G0W0@ωB97X-D3(BJ)//ωB97X-D3(BJ) run on gaseous AlCl2(iPr-amd), name: dichloro(N,N'-diisopropylacetamidinato)aluminium (remark: not checked against measurements) finished: BE of occupied level 14 (levels counted from the highest, degeneracies grouped) = 15.4 eV, BE of occupied level 15 (levels counted from the highest, degeneracies grouped) = 15.9 eV, BE of occupied level 16 (levels counted from the highest, degeneracies grouped) = 17.0 eV, BE of occupied level 17 (levels counted from the highest, degeneracies grouped) = 17.4 eV, BE of occupied level 18 (levels counted from the highest, degeneracies grouped) = 18.2 eV, BE of occupied level 19 (levels counted from the highest, degeneracies grouped) = 19.3 eV
G0W0@ωB97X-D3(BJ)//ωB97X-D3(BJ) run on gaseous SnMe3(NSi2H6), name: (disilylamido)trimethyltin (remark: not checked against measurements) finished: BE of occupied level 14 (levels counted from the highest, degeneracies grouped) = 18.1 eV, BE of occupied level 15 (levels counted from the highest, degeneracies grouped) = 22.2 eV, BE of occupied level 16 (levels counted from the highest, degeneracies grouped) = 22.6 eV, BE of occupied level 17 (levels counted from the highest, degeneracies grouped) = 25.1 eV
G0W0@ωB97X-D3(BJ)//ωB97X-D3(BJ) run on gaseous Sn(acac)2, name: bis(acetylacetonato)tin (remark: not checked against measurements) finished: BE of occupied level 14 (levels counted from the highest, degeneracies grouped) = 14.9 eV, BE of occupied level 15 (levels counted from the highest, degeneracies grouped) = 15.5 eV, BE of occupied level 16 (levels counted from the highest, degeneracies grouped) = 16.1 eV, BE of occupied level 17 (levels counted from the highest, degeneracies grouped) = 16.1 eV, BE of occupied level 18 (levels counted from the highest, degeneracies grouped) = 16.5 eV, BE of occupied level 19 (levels counted from the highest, degeneracies grouped) = 17.4 eV